Computed values

1. Ba2Ga4PSe7 in P2, far pair: r2SCAN+D3(BJ)-ATM total spin moment per cell 2 μB, maximum atom-resolved spin moment 0.454 μB
2. Ti5Ru4Rh in P4/mmm, (110) surface, 8.6 Å film: HSE12 calculated VBM–CBM gap 0.00 eV
3. Nb₂Ta₃N₅ in No. 187, C-for-N substitution (CN) (next to 6 Nb), 20% C substitution: AM05 DOS within ~0.4 eV of EF 0.313 states/eV per atom
4. YBO2Se in Cmc21, S substituting for O (next to 2 B), 1 in 12: LDA (remark: doubtful: it includes the strain energy of another functional's geometry) ΔE_sub 4.33 eV
5. LiCsTeBr₅Cl in No. 1: HSE06 cell volume per atom 38.7 Å³/atom
6. Al₂Ta₃ in No. 127, (100)-oriented surface, t_film = 6.9 Å: HSE06 (remark: doubtful: it includes the strain energy of another functional's geometry) surface energy per unit area 2.96 J/m²
7. In₃Cu₂Y₃ in No. 189, (10-10)-oriented surface, t_film = 19.4 Å: PBEsol DOS within ~0.2 eV of EF 0.750 states/eV per atom
8. Au₅Ta in No. 189: r2SCAN a 4.962 Å, length of lattice vector c 4.875 Å, density 18.62 g/cm³, mean nearest-neighbour (NN) spacing 2.807 Å, shortest interatomic distance 2.750 Å
9. Ta2W3 in R-3m, (11-20) surface, 9.0 Å film: EAM (force field) surface energy per unit area 2.31 J/m²
10. Al₂Ta₃C in No. 213, Be-for-Al substitution (BeAl), 1 in every 8 substituted: PET-MAD-S 1.6 (machine-learned potential) ΔE_sub 0.63 eV
11. RhLa₂Si₃ in No. 191, neutral Rh vacancy (VRh), calculated in a cell of 24 atoms: r2SCAN-L DOS within ~0.4 eV of EF 0.479 states/eV per atom
12. W₄VTa in No. 123, neutral Ta-on-vanadium antisite defect (Ta_V), calculated in a cell of 24 atoms: MVS DOS within ~0.4 eV of EF 0.491 states/eV per atom
13. MgCaSbI in No. 166, 2D form, 2L: r2SCAN+D3(BJ) directional harmonic mean hole mass ⟨1/mh*⟩⁻¹ 0.327 m_0
14. CdY₅ in No. 123: r2SCAN+SOC cell volume per atom 31.1 Å³/atom
15. Ca₄Sr₃ in No. 139, (001)-oriented surface, t_film = 15.1 Å: r2SCAN+rVV10 DOS within ~0.2 eV of EF 1.555 states/eV per atom
16. Zr₅Hf₂C₃N₄ in No. 8, neutral Zr vacancy (VZr) (site 2 of 5), 42-atom supercell, referenced to the pure elements: PBEsol formation energy E_f 6.46 eV